Calculated properties

| formula | functional | shortest Mg-Mg distance [Å] | shortest Mg-O distance [Å] | shortest O-O distance [Å] |
|---|---|---|---|---|
| Σ3 (110) twist grain boundary in rock-salt MgO | r2SCAN | 2.77 | 1.92 | 2.82 |